| crystal | space group | case | theory | remark | mean electron effective mass [electron masses] |
|---|---|---|---|---|---|
| C2As2F12N2Te4 | P21/c | at 2 GPa | r²SCAN+D4 | - | 1.56 |
| Li2MnCl4 | I-4 | - | r²SCAN | doubtful | 7.66 |